DFT results

At the ωB97X-D3(BJ) level, gaseous CoCp(C2Me2)(CO)⁺ (doublet, cation of: (2-butyne)(carbonyl)(cyclopentadienyl)cobalt) shows a Hirshfeld charge of the cobalt atom of 0.19 e, a net Hirshfeld charge on the C₅H₅ ligand of 0.32 e, a Hirshfeld charge on the 2-butyne ligand of 0.33 e, a q_Hirshfeld(CO) of 0.16 e, a Hirshfeld ρs(Co) of 0.97 and a Hirshfeld ρ_spin(Cp) of 0.00.